Calculated properties

Within rMS-RPBEl, half-Heusler TiPtGe in F-43m (+2% [111] uniaxial strain, lateral dimensions fixed) is found to have an E_strain of 5.995 meV/atom and a σ (uniaxial, tension positive) of 5.675 GPa.
GdSnN in P4/nmm was studied in MACE-MPA-0 (machine-learned potential) (remark: without LO-TO splitting), where its highest optical phonon frequency at Γ equals 480 cm^-1.